Relaxed structures from a DFT study of an O vacancy near the interface of amorphous SiO2 on β-Ga2O3(010)

They can include metastable forms and reference structures, such as a clean host or a free molecule. Learned potentials proposed many of the starting structures, and made any amorphous part.

A periodic cell (Ga64O175Si40), relaxed in r2SCAN:
279
Lattice="12.2476 0 0 -2.7362 11.2917 0 0 0 24.9266" pbc="T T T"
O 1.219 3.115 0.137
O 8.759 5.148 0.373
O 9.941 2.742 0.451
Ga 9.791 6.749 0.459
O 7.624 10.512 0.518
Ga 0.216 4.55 0.602
Ga 6.727 5.1 0.568
Ga 4.11 0.935 0.69
O 6.108 1.371 0.837
O 5.237 4.194 0.822
O 4.598 7.053 0.821
O 8.404 8.079 0.762
O 3.971 9.64 0.784
O 1.128 6.109 0.905
O 2.214 0.688 1.024
O 0.534 8.81 0.992
Ga 5.564 10.397 0.985
Ga -2.158 11.234 1
Ga 2.888 6.413 1.251
O -1.499 6.835 2.037
O -0.729 4.151 2.194
Ga 0.417 7.468 2.222
Ga 2.888 9.564 2.215
O -2.237 9.804 2.178
O -0.01 1.201 2.307
O 6.927 5.915 2.313
Ga 7.085 1.56 2.421
O 3.772 2.146 2.383
O 7.82 3.254 2.392
Ga 9.739 3.426 2.401
Ga 4.452 3.85 2.358
Ga 5.66 7.23 2.435
O 6.324 8.959 2.355
O 1.777 10.981 2.367
O 8.357 0.221 2.5
Ga 1.872 1.798 2.474
O 2.432 7.734 2.521
Ga 8.26 9.103 2.468
O 3.15 5.151 2.558
Ga 9.868 6.59 3.674
Ga -1.085 9.965 3.694
Ga 11.228 0.912 3.788
O 10.008 2.28 3.842
Ga 0.266 4.329 3.767
Ga 7.229 4.598 3.794
O 9.236 4.843 3.752
O 8.588 7.903 3.836
O 0.04 8.537 3.783
O 3.945 9.67 3.827
O 2.265 0.429 3.897
Ga 4.29 0.704 3.905
O 6.106 1.337 3.938
O 1.522 3 3.858
O 5.404 4.023 3.945
O 0.861 6.08 3.86
Ga 5.765 10.238 3.937
O 7.815 10.459 3.861
O 4.72 6.953 3.963
Ga 2.866 6.351 4.056
O -0.051 1.118 5.348
O -0.709 4.071 5.311
O -1.461 6.752 5.263
Ga 0.364 7.386 5.348
Ga 2.951 9.42 5.345
O -2.067 9.733 5.276
Ga 1.781 1.737 5.366
O 3.757 2.015 5.397
O 7.74 3.215 5.37
Ga 9.711 3.454 5.367
O 7.012 5.729 5.385
O 2.333 7.656 5.428
O 6.333 8.863 5.37
Ga 8.34 9.127 5.361
O 1.72 10.777 5.425
O 8.335 0.095 5.451
Ga 7.119 1.466 5.456
Ga 4.387 3.775 5.482
O 3.137 5.135 5.519
Ga 5.764 7.075 5.481
O 9.964 2.207 6.825
Ga 0.309 4.259 6.832
O 9.219 4.728 6.831
Ga 9.749 6.51 6.759
O 8.549 7.896 6.804
Ga -1.071 9.905 6.823
O 2.277 0.383 6.896
Ga 11.207 0.873 6.871
O 6.074 1.219 6.948
O 1.537 2.907 6.851
Ga 7.21 4.494 6.892
O 0.886 6.012 6.934
O 0.102 8.506 6.896
O 3.945 9.568 6.893
Ga 5.791 10.144 6.909
O 7.828 10.418 6.871
Ga 4.251 0.655 6.978
O 4.771 6.858 7.015
O 5.351 3.956 7.051
Ga 2.904 6.261 7.073
Ga 1.811 1.706 8.319
Ga 9.743 3.322 8.334
O -0.682 3.963 8.347
O -1.514 6.637 8.311
Ga 8.307 9.088 8.311
O -2.094 9.646 8.343
O 8.292 0.042 8.429
O -0.005 1.005 8.393
O 7.731 3.076 8.356
O 7.131 5.67 8.427
Ga 0.319 7.274 8.42
O 2.288 7.605 8.446
O 6.322 8.822 8.372
Ga 2.938 9.361 8.427
Ga 7.021 1.36 8.511
O 3.747 2.008 8.473
Ga 5.848 7.001 8.535
O 1.693 10.716 8.505
O 3.115 5.139 8.625
Ga 4.39 3.791 8.688
Ga 9.64 6.375 9.746
O 8.478 7.798 9.722
O 10.069 2.046 9.81
O 1.446 2.788 9.839
O 9.338 4.545 9.798
Ga 11.27 0.712 9.928
Ga 0.261 4.175 9.89
Ga 7.383 4.318 9.906
O 3.927 9.559 9.94
Ga -1.118 9.72 9.895
Ga 5.751 10.105 9.858
O 7.792 10.338 9.882
O 2.253 0.186 9.966
O 5.985 1.173 10.034
O -0.163 8.203 10.02
O 0.778 5.93 10.097
O 4.867 6.891 10.06
Ga 4.224 0.458 10.158
O 5.524 4.131 10.165
Ga 2.838 6.443 10.164
O 7.854 3.016 11.232
Ga 1.761 1.625 11.264
Ga 9.715 3.056 11.321
Ga 8.109 8.758 11.271
O 9.895 9.566 11.346
O 3.594 1.846 11.445
Ga 5.38 5.728 11.388
O 7.437 5.71 11.388
Ga 3.005 8.712 11.435
O 8.123 0.019 11.51
O -0.698 3.744 11.461
O 3.476 5.152 11.468
O 6.284 9.054 11.481
O 0.059 0.81 11.586
Ga 6.978 1.465 11.577
O 10.114 6.377 11.564
Ga -0.125 6.928 11.658
O 1.578 10.277 11.651
Ga 3.432 3.518 12.167
Si 8.629 6.27 12.424
Si -2.266 10.738 12.465
O 1.625 3.152 12.555
Si 5.455 10.013 12.552
O -0.038 8.405 12.704
Si 0.24 4.036 12.828
O 8.282 7.772 12.809
O 4.044 9.352 12.847
O -0.714 10.989 12.841
O 9.796 2.139 12.887
O 0.426 5.61 12.865
Si 0.557 9.871 12.889
O 5.912 1.493 13.011
O 5.266 6.179 13.166
O 8.966 10.408 13.627
O 4.555 3.707 13.735
O 8.864 5.265 13.667
O 6.333 10.457 13.827
O -0.416 3.291 14.097
Si 5.776 2.572 14.153
Si 10.475 2.415 14.308
O 7.092 3.462 14.303
Si 4.573 5.347 14.326
O 1.1 9.953 14.417
Si 7.711 10.752 14.614
O 3.02 5.572 14.759
Si 8.362 4.283 14.866
O 10.69 0.991 15.05
O 9.534 3.283 15.285
O 5.292 1.878 15.504
O 5.478 5.35 15.637
O 1.306 7.504 15.577
Si 1.27 9.128 15.799
O 7.722 9.815 15.908
Si 2.356 6.346 16.043
O 7.973 5.032 16.23
O 6.974 7.373 16.409
O 2.672 9.575 16.468
Si 6.64 5.834 16.646
O 5.193 9.284 16.589
O 3.617 7.127 16.716
Si 6.742 8.903 16.801
O 0.15 9.511 16.911
O 3.193 1.488 17.019
Si 4.724 2.006 16.994
O 1.666 5.286 17.09
Si 3.821 8.681 17.155
O 4.758 3.55 17.471
O 5.627 1.151 18.027
O 0.852 1.901 18.243
O 6.233 5.524 18.187
Si 2.374 1.414 18.417
O 10.577 2.191 18.37
O 7.021 9.077 18.364
O 8.798 10.999 18.404
O 8.019 2.015 18.545
Si 0.004 9.702 18.519
Si 1.124 5.489 18.634
O -0.488 5.397 18.746
Si 5.342 4.313 18.785
O 3.721 8.652 18.777
Si 11.778 1.243 18.875
O 1.618 6.985 18.95
O -0.45 11.189 18.913
O -1.135 8.673 18.995
Si 6.573 1.719 19.218
Si 9.311 2.704 19.227
O 9.415 4.312 19.334
Si 7.882 10.01 19.326
O 1.352 9.481 19.386
O 3.132 2.343 19.493
Si 2.373 8.247 19.594
O 6.116 3.211 19.686
O 4.151 4.817 19.745
O 1.65 4.46 19.781
Si 10.586 5.298 19.863
O 9.862 6.707 20.105
Si 10.172 8.272 20.229
O 8.78 9.051 20.236
Si 3.024 3.759 20.287
O 6.948 10.877 20.319
O 6.51 0.685 20.444
O 11.726 1.177 20.516
O 9.346 2.158 20.753
O 2.662 7.877 21.123
Si 10.236 0.869 21.175
O -0.991 4.877 21.295
O -1.385 8.659 21.638
O 4.254 0.934 21.823
Si 5.771 0.387 21.862
O 3.229 3.402 21.851
O 3.256 10.121 22.219
Si 2.864 8.593 22.555
O 10.119 0.595 22.716
Si 3.445 2.014 22.761
O -0.241 2.895 22.839
Si 11.111 4.237 22.758
O 6.544 1.263 22.974
O 1.92 1.456 22.969
O 9.527 3.857 22.956
Si -1.874 8.745 23.163
O 4.071 7.722 23.26
O 8.821 9.318 23.341
O 1.513 8.457 23.436
Si 0.772 2.126 23.848
O 10.336 7.282 23.792
O -0.873 9.727 23.97
O -0.842 5.033 24.141
O 6.373 6.259 24.081
O 4.084 2.227 24.2
Si 5.293 7.425 24.249
O 6.223 8.809 24.285
Si 7.015 1.603 24.434
O 7.495 3.182 24.419
O -0.146 0.897 24.5
Ga 10.204 0.968 24.456
Si 9.015 3.754 24.46
Si 0.704 9.463 24.473
O 1.535 10.808 24.467
Si 7.804 9.112 24.555
O 8.34 0.675 24.766

A periodic cell (Ga64O175Si40, charge +1, net moment 1 μB), relaxed in r2SCAN:
279
Lattice="12.2476 0 0 -2.7362 11.2917 0 0 0 24.9266" pbc="T T T"
O 1.224 3.08 0.172
O 8.764 5.122 0.368
O 9.952 2.723 0.453
Ga 6.743 5.098 0.54
Ga 9.793 6.723 0.467
O 7.644 10.494 0.547
Ga 0.224 4.532 0.597
Ga 4.121 0.919 0.672
O 6.115 1.352 0.828
O 5.261 4.181 0.789
O 4.602 7.033 0.804
O 8.407 8.055 0.777
O 3.975 9.611 0.797
O 1.121 6.101 0.9
O 2.23 0.656 1.02
O 0.59 8.806 1.016
Ga 5.567 10.374 0.984
Ga -2.136 11.187 0.988
Ga 2.886 6.402 1.217
O -1.494 6.824 2.048
O -0.727 4.137 2.189
Ga 0.418 7.449 2.224
Ga 2.881 9.537 2.215
O -2.223 9.776 2.196
O -0.002 1.167 2.294
Ga 4.462 3.832 2.312
O 6.941 5.903 2.296
Ga 7.089 1.538 2.409
Ga 1.867 1.792 2.439
O 3.775 2.131 2.378
O 7.832 3.229 2.39
Ga 9.749 3.398 2.385
Ga 5.665 7.21 2.41
O 6.33 8.939 2.369
O 1.789 10.965 2.356
O 8.359 0.197 2.507
O 3.15 5.123 2.511
O 2.444 7.699 2.528
Ga 8.268 9.082 2.475
Ga 9.873 6.571 3.681
Ga -1.075 9.945 3.707
Ga 11.235 0.888 3.772
O 10.018 2.257 3.833
O 1.52 2.976 3.845
Ga 0.27 4.311 3.753
Ga 7.24 4.582 3.76
O 9.246 4.823 3.753
O 0.059 8.52 3.8
O 3.948 9.639 3.836
O 2.269 0.413 3.893
Ga 4.29 0.689 3.875
O 6.107 1.319 3.932
O 5.418 4.003 3.904
O 0.865 6.061 3.862
O 4.726 6.925 3.94
O 8.595 7.885 3.853
Ga 5.768 10.214 3.934
O 7.823 10.435 3.877
Ga 2.871 6.324 4.001
O -0.056 1.093 5.345
Ga 1.774 1.711 5.337
Ga 9.713 3.439 5.346
O -0.708 4.055 5.3
O -1.454 6.74 5.276
O -2.049 9.706 5.302
Ga 7.127 1.451 5.441
O 3.762 1.982 5.396
O 7.75 3.199 5.364
Ga 4.399 3.743 5.426
O 3.141 5.091 5.449
O 7.024 5.715 5.363
Ga 5.776 7.055 5.446
Ga 0.368 7.365 5.355
O 2.356 7.616 5.445
O 6.334 8.844 5.387
Ga 8.35 9.111 5.367
Ga 2.968 9.391 5.355
O 1.718 10.733 5.398
O 8.329 0.066 5.46
O 9.95 2.198 6.821
O 1.537 2.877 6.833
Ga 0.317 4.238 6.808
O 9.217 4.726 6.835
Ga 9.759 6.505 6.769
O 8.555 7.888 6.826
Ga -1.053 9.869 6.849
O 2.284 0.357 6.904
Ga 4.257 0.606 6.911
Ga 11.187 0.86 6.856
O 6.075 1.196 6.934
Ga 7.224 4.494 6.863
O 0.902 5.992 6.919
Ga 2.905 6.253 6.949
O 0.132 8.473 6.941
O 3.931 9.539 6.929
Ga 5.784 10.117 6.912
O 7.825 10.398 6.89
O 5.382 3.916 6.992
O 4.763 6.839 6.973
Ga 1.771 1.68 8.29
Ga 9.732 3.332 8.32
O -0.692 3.956 8.318
O -1.51 6.63 8.334
Ga 8.315 9.09 8.321
O 8.284 0.022 8.435
O -0.027 0.98 8.385
O 7.723 3.086 8.355
O 3.136 5.023 8.441
O 7.088 5.671 8.419
O 6.301 8.814 8.405
O -2.065 9.619 8.381
Ga 7.042 1.361 8.482
O 3.756 1.979 8.48
Ga 5.809 7.004 8.504
Ga 0.331 7.209 8.458
O 2.319 7.564 8.517
Ga 2.927 9.345 8.466
O 1.693 10.711 8.487
Ga 4.46 3.747 8.614
O 8.47 7.812 9.74
O 10.061 2.066 9.808
O 1.43 2.759 9.815
O 9.316 4.564 9.794
Ga 9.621 6.387 9.753
Ga 11.257 0.727 9.932
Ga 0.259 4.159 9.851
Ga 7.359 4.337 9.899
Ga 2.846 6.186 9.901
Ga -1.093 9.709 9.935
Ga 5.748 10.115 9.877
O 7.787 10.345 9.896
O 2.263 0.183 9.975
Ga 4.185 0.673 9.967
O 5.997 1.204 10.006
O 0.888 5.883 9.962
O 4.735 6.885 9.995
O 3.892 9.581 10.004
O 5.488 4.155 10.144
O -0.18 8.142 10.111
O 7.839 3.059 11.24
Ga 1.756 1.631 11.272
Ga 9.703 3.086 11.314
Ga 8.103 8.796 11.279
O 3.591 1.905 11.397
O -0.705 3.801 11.426
O 3.414 5.204 11.411
Ga 5.335 5.789 11.365
O 7.371 5.752 11.375
O 9.895 9.598 11.369
O 8.131 0.078 11.499
O 6.267 9.099 11.513
O 0.044 0.835 11.59
Ga 6.959 1.509 11.57
O 10.06 6.397 11.587
Ga 2.992 9.048 11.592
Ga -0.276 7.034 11.763
O 1.54 10.267 11.788
Ga 3.418 3.567 12.138
Si 8.556 6.297 12.435
O 1.614 3.206 12.52
Si -2.272 10.775 12.487
Si 5.512 10.117 12.588
Si 0.236 4.102 12.784
O 0.436 5.683 12.786
O 8.238 7.804 12.814
O -0.198 8.484 12.828
O 9.82 2.185 12.883
O -0.727 11.079 12.865
O 5.874 1.528 12.987
O 4.095 9.511 12.975
Si 0.49 9.913 13.003
O 5.18 6.252 13.127
O 4.55 3.767 13.68
O 8.792 5.283 13.661
O 8.999 10.421 13.672
O 6.398 10.582 13.833
Si 5.738 2.598 14.141
O -0.423 3.404 14.072
Si 10.499 2.482 14.303
O 7.076 3.447 14.325
Si 4.546 5.399 14.31
O 1.048 9.99 14.513
Si 7.762 10.826 14.659
O 2.998 5.598 14.761
Si 8.333 4.294 14.878
O 10.778 1.07 15.048
O 9.534 3.322 15.277
O 5.196 1.915 15.468
O 5.488 5.397 15.588
O 1.297 7.522 15.611
Si 1.254 9.139 15.876
O 7.713 9.886 15.946
Si 2.351 6.362 16.067
O 7.954 5.051 16.236
O 6.981 7.413 16.377
O 2.669 9.584 16.512
Si 6.628 5.878 16.631
O 5.193 9.306 16.619
O 3.625 7.139 16.72
Si 6.746 8.934 16.817
O 3.166 1.495 17.043
Si 4.686 2.037 16.985
O 0.141 9.515 16.984
O 1.671 5.286 17.099
Si 3.826 8.69 17.186
O 4.73 3.587 17.449
O 5.624 1.187 17.988
O 6.195 5.57 18.161
O 0.849 1.9 18.29
O 10.574 2.162 18.386
O 7.039 9.063 18.379
Si 2.374 1.422 18.456
O 8.02 2.018 18.532
O 8.82 10.978 18.452
Si 1.122 5.492 18.643
Si 0.003 9.712 18.591
O -0.488 5.393 18.748
Si 5.326 4.343 18.766
O 3.722 8.644 18.805
Si 11.778 1.23 18.912
O 1.606 6.998 18.935
O -1.142 8.682 19.044
O -0.434 11.204 18.977
Si 6.565 1.74 19.191
Si 9.308 2.69 19.234
O 9.424 4.298 19.344
O 1.357 9.482 19.446
Si 7.889 9.99 19.361
O 3.147 2.366 19.506
O 6.119 3.239 19.647
Si 2.371 8.236 19.614
O 1.655 4.478 19.798
O 4.153 4.839 19.752
Si 10.595 5.284 19.874
O 9.876 6.691 20.14
Si 3.032 3.78 20.301
Si 10.168 8.258 20.269
O 8.767 9.021 20.28
O 6.943 10.858 20.34
O 6.49 0.704 20.416
O 11.711 1.174 20.551
O 9.321 2.138 20.759
O 2.655 7.827 21.135
Si 10.217 0.858 21.192
O -0.968 4.852 21.297
O -1.376 8.658 21.67
Si 5.768 0.381 21.837
O 4.257 0.945 21.82
O 3.234 3.416 21.866
O 3.232 10.105 22.172
Si 2.859 8.581 22.546
O 10.102 0.588 22.735
Si 3.454 2.02 22.761
Si 11.127 4.22 22.76
O -0.225 2.881 22.862
O 6.56 1.219 22.967
O 1.936 1.449 22.978
O 9.543 3.839 22.951
Si -1.868 8.733 23.191
O 4.08 7.733 23.256
O 1.516 8.44 23.443
O 8.829 9.309 23.364
O 10.342 7.265 23.808
Si 0.785 2.102 23.862
O -0.873 9.706 24.023
O -0.836 5.02 24.145
O 6.393 6.271 24.067
O 4.094 2.224 24.202
Si 5.301 7.426 24.238
O 6.225 8.814 24.309
Si 7.027 1.574 24.423
O 7.509 3.152 24.404
O -0.131 0.866 24.501
Ga 10.219 0.945 24.472
Si 9.024 3.728 24.45
Si 0.721 9.448 24.483
O 1.549 10.794 24.453
Si 7.812 9.099 24.574
O 8.35 0.651 24.782

A periodic cell (Ga64O175Si40), relaxed in r2SCAN:
279
Lattice="12.2476 0 0 -2.7362 11.2917 0 0 0 24.9266" pbc="T T T"
O 1.223 3.1 0.135
O 8.757 5.134 0.35
O 9.948 2.727 0.448
Ga 6.741 5.113 0.524
Ga 9.794 6.731 0.48
O 7.651 10.507 0.543
Ga 0.223 4.537 0.593
Ga 4.109 0.928 0.689
O 6.108 1.36 0.837
O 5.253 4.201 0.753
O 4.602 7.045 0.784
O 8.41 8.064 0.778
O 3.979 9.621 0.805
O 1.118 6.11 0.877
O 2.213 0.656 1.02
O 0.531 8.799 1.002
Ga 5.574 10.374 1
Ga -2.163 11.208 1.004
Ga 2.883 6.414 1.197
O -1.502 6.812 2.065
O -0.715 4.125 2.183
Ga 0.409 7.446 2.221
Ga 2.903 9.545 2.239
O -2.23 9.78 2.198
O -0.007 1.176 2.309
Ga 4.461 3.831 2.278
O 6.945 5.904 2.276
Ga 7.09 1.536 2.423
O 3.779 2.128 2.352
O 7.839 3.224 2.378
Ga 9.758 3.394 2.395
Ga 5.671 7.211 2.394
O 6.339 8.939 2.361
O 1.786 10.954 2.382
O 8.363 0.196 2.518
Ga 1.882 1.766 2.469
O 3.153 5.128 2.48
O 2.44 7.709 2.506
Ga 8.275 9.073 2.497
Ga 0.284 4.295 3.75
O 9.255 4.813 3.743
Ga 9.883 6.561 3.721
Ga -1.081 9.93 3.717
Ga 11.237 0.881 3.792
O 10.021 2.25 3.837
Ga 7.249 4.572 3.75
O 0.864 6.053 3.834
O 0.042 8.498 3.798
O 3.965 9.635 3.85
O 2.273 0.393 3.896
Ga 4.304 0.663 3.919
O 6.119 1.306 3.948
O 1.534 2.963 3.854
O 5.425 3.991 3.863
O 4.734 6.924 3.918
O 8.602 7.875 3.867
O 7.827 10.428 3.882
Ga 2.876 6.323 3.977
Ga 5.786 10.214 3.953
O -0.693 4.037 5.292
O 7.036 5.697 5.337
O -1.458 6.72 5.323
O -2.049 9.691 5.311
O -0.046 1.075 5.354
Ga 1.789 1.687 5.361
O 3.765 1.966 5.372
O 7.767 3.184 5.353
Ga 9.728 3.43 5.359
Ga 4.405 3.724 5.388
O 3.149 5.078 5.403
Ga 5.794 7.04 5.423
Ga 0.369 7.337 5.353
O 2.365 7.607 5.41
O 6.356 8.829 5.386
Ga 8.361 9.086 5.403
Ga 2.983 9.38 5.373
O 1.734 10.721 5.433
O 8.349 0.059 5.475
Ga 7.138 1.439 5.464
O 9.972 2.183 6.825
O 1.542 2.845 6.845
Ga 0.336 4.215 6.804
O 9.233 4.715 6.831
O 2.288 0.326 6.901
Ga 11.21 0.842 6.88
O 6.088 1.161 6.947
O 5.399 3.878 6.936
Ga 7.233 4.473 6.852
O 0.906 5.978 6.879
Ga 2.921 6.238 6.908
Ga 9.797 6.489 6.87
O 4.782 6.822 6.938
O 8.582 7.868 6.863
O 0.14 8.459 6.91
O 3.964 9.524 6.932
Ga -1.053 9.846 6.864
Ga 5.811 10.108 6.934
O 7.841 10.378 6.908
Ga 4.267 0.578 6.985
Ga 1.806 1.64 8.32
O 7.722 3.06 8.333
Ga 9.74 3.317 8.324
O -0.674 3.964 8.313
O 3.161 4.959 8.35
O -0.018 0.971 8.41
O 7.074 5.652 8.388
O -1.475 6.634 8.445
Ga 0.375 7.232 8.437
O 2.388 7.522 8.418
O 6.323 8.788 8.419
Ga 8.342 9.059 8.372
O -2.046 9.597 8.405
O 8.287 0 8.456
Ga 7.037 1.341 8.507
O 3.768 1.914 8.45
Ga 5.811 6.984 8.48
Ga 2.955 9.307 8.471
O 1.718 10.665 8.527
Ga 4.468 3.662 8.559
O 9.293 4.561 9.733
O 10.084 2.108 9.843
O 1.47 2.771 9.806
Ga 0.309 4.183 9.827
Ga 2.919 6.118 9.798
O 8.525 7.779 9.793
Ga 7.318 4.338 9.875
O 0.999 5.893 9.898
Ga 9.719 6.367 9.944
Ga 5.738 10.087 9.895
O 7.798 10.334 9.909
O 2.264 0.175 9.987
Ga 11.238 0.734 9.954
O 6.005 1.173 10.028
O 4.717 6.862 9.955
O 0.07 8.26 10.013
O 3.888 9.508 10.028
Ga -1.049 9.674 9.957
Ga 4.229 0.496 10.14
O 5.458 4.1 10.071
O 7.837 3.094 11.226
Ga 1.761 1.646 11.269
Ga 9.722 3.27 11.283
Ga 8.113 8.773 11.312
O 3.603 1.87 11.419
O -0.622 3.882 11.405
O 3.429 5.147 11.358
O 7.172 5.715 11.389
Ga 5.276 5.791 11.37
O 9.922 9.575 11.389
O 8.126 0.071 11.496
O 6.262 9.095 11.513
O 0.049 0.836 11.589
Ga 6.995 1.533 11.566
Ga 2.939 8.895 11.584
O 9.781 6.028 11.745
Ga 0.923 7.303 11.709
O 1.6 10.436 11.748
Ga 3.47 3.533 12.13
O 1.661 3.197 12.526
Si 8.346 6.223 12.499
Si -2.269 10.776 12.481
Si 5.472 10.101 12.576
Si 0.335 4.2 12.748
O 0.695 5.744 12.723
O -0.024 8.55 12.7
O 8.136 7.77 12.827
O 9.812 2.376 12.862
O 4.061 9.466 12.932
O -0.735 11.103 12.89
O 5.908 1.545 12.987
Si 0.549 10.015 12.965
O 5.032 6.345 13.114
O 8.962 10.439 13.645
O 4.642 3.805 13.66
O 8.353 5.313 13.824
O 6.349 10.606 13.824
O -0.38 3.533 14.036
Si 5.725 2.554 14.182
Si 10.535 2.616 14.265
Si 4.545 5.428 14.308
O 1.09 10.046 14.494
O 7.09 3.216 14.647
Si 7.726 10.893 14.616
O 3.002 5.54 14.813
O 10.763 1.151 14.954
Si 8.264 4.254 15.03
O 9.622 3.457 15.294
O 4.988 1.862 15.415
O 5.548 5.464 15.543
O 1.309 7.538 15.576
Si 1.268 9.16 15.84
O 7.677 9.969 15.928
Si 2.326 6.353 16.065
O 7.917 4.973 16.429
O 7.073 7.428 16.393
O 2.677 9.58 16.508
O 5.192 9.248 16.587
Si 6.63 5.912 16.66
O 3.596 7.117 16.739
Si 6.762 8.953 16.786
Si 4.6 2.053 16.957
O 0.147 9.525 16.956
O 3.086 1.514 17.068
O 1.616 5.301 17.104
Si 3.821 8.668 17.178
O 4.675 3.614 17.401
O 5.574 1.225 17.952
O 6.07 5.654 18.162
O 0.809 1.926 18.333
O 10.529 2.183 18.395
O 7.019 9.1 18.357
Si 2.325 1.423 18.487
O 7.976 2.038 18.521
O 8.79 11.008 18.454
Si -0.011 9.711 18.563
Si 5.251 4.379 18.727
Si 1.081 5.497 18.65
O -0.53 5.404 18.753
O 3.711 8.641 18.799
Si 11.731 1.255 18.927
O 1.58 6.995 18.958
O -1.152 8.675 19.021
O -0.474 11.193 18.972
Si 6.51 1.777 19.159
Si 9.258 2.702 19.241
O 9.381 4.306 19.371
O 1.343 9.488 19.421
Si 7.864 10.009 19.353
O 3.112 2.358 19.535
O 6.069 3.283 19.596
Si 2.356 8.242 19.607
O 4.082 4.846 19.733
O 1.6 4.467 19.802
Si 10.556 5.296 19.88
O 9.833 6.705 20.126
Si 10.151 8.268 20.25
Si 2.983 3.782 20.309
O 8.757 9.044 20.261
O 6.911 10.857 20.345
O 6.441 0.752 20.397
O 11.661 1.192 20.563
O 9.26 2.131 20.76
O 2.643 7.849 21.131
Si 10.169 0.863 21.198
O -0.998 4.879 21.302
O -1.392 8.647 21.654
Si 5.751 0.409 21.83
O 4.238 0.962 21.825
O 3.206 3.434 21.875
O 3.22 10.13 22.149
Si 2.861 8.605 22.539
O 10.069 0.592 22.74
Si 3.432 2.033 22.767
O -0.241 2.888 22.841
Si 11.11 4.228 22.759
O 9.529 3.837 22.947
O 6.55 1.227 22.969
O 1.915 1.452 22.964
O 4.095 7.765 23.233
Si -1.863 8.739 23.183
O 1.53 8.456 23.45
O 8.833 9.312 23.361
Si 0.767 2.113 23.848
O 10.358 7.282 23.826
O 6.393 6.287 24.045
O -0.858 9.729 23.975
O -0.852 5.018 24.146
O 4.073 2.227 24.206
Si 5.306 7.444 24.225
O 6.233 8.828 24.307
Si 7.019 1.575 24.431
O 7.505 3.151 24.402
O -0.145 0.882 24.499
Ga 10.205 0.953 24.476
Si 9.017 3.732 24.451
Si 0.714 9.458 24.486
O 1.553 10.798 24.478
Si 7.819 9.109 24.578
O 8.34 0.651 24.789
